Q: What does r2SCAN molecular dynamics give for one impact of a neutral 35 eV Ar atom on Si(100)-(2×1), with one F on each dimer atom (incident along the normal, on a line that passes 1.31 Å from Si 2.5 Å below the top and 0.63 Å from Si 3.9 Å below the top, slab at 0 K) (remark: one trajectory, not a mean)?
A: The kinetic energy of the atoms remaining in or on the target in the last MD frame (571 fs) is 5.63 eV, the final potential energy gain after 571 fs is 11.15 eV and the total energy absorbed by the damping that represents the bulk at the final time of 571 fs is 18.39 eV.